Simulation summary

crystal  space group  functional  remark  mixing enthalpy with respect to P4/mbm Nb₃Si₂ and P4/mbm Ta₃Si₂ [meV per atom]
Ta2NbSi2  P4/mbm  DFT-LDA  doubtful: it includes the strain energy of another functional's geometry  16.45